DFT results

HSE06 on r2SCAN geometries run on heavily doped SiGe (F-43m) with 1.56% substitution of Ge by S ([S] = 3.7×10²⁰ cm⁻³), ordered alloy, periodic array of neutral dopants, at the undoped r2SCAN lattice, site symmetry -43m, no spin-orbit coupling (remark: not checked against measurements; another form is close in energy, and other methods may prefer it; its carriers are neither clearly free nor bound) finished: calculated Eg between filled and empty bands (doped supercell, sampled k-points) = 0.164 eV